Calculated properties

With HSE, we obtain for Va_Sn-H_i in rutile tin(IV) oxide (charge -2, spin 1/2, about C1 symmetry, nucleus: Sn with 6 O at 1.94 to 2.13 Å, 2.1 Å from the atom with the most spin) (remark: the isotropic part lacks core polarization) a principal ¹¹⁹Sn hyperfine value (smallest in size) of 149 MHz, a principal ¹¹⁹Sn hyperfine value (middle in size) of 151 MHz and a principal ¹¹⁹Sn hyperfine value (largest in size) of 168 MHz.